DFT results

PBEsol ΔSCF on r2SCAN+rVV10 geometries gives an F atom (bonded to 4 Hf of the surface) of reacted NF3 (split into NO (with O from the slab, with no bond to the surface) and 3 × F (on Hf)) on a-HfO₂ (6.7 F/nm²) (coverage 0.84 per nm²) (remark: not checked against measurements; one small patch, and a learned potential made the glass; the surface is metastable, as it has a lower form; other products may be lower) a F 1s XPS chemical shift referenced to the F atom bonded to N in the free NF₃ molecule of -3.59 eV.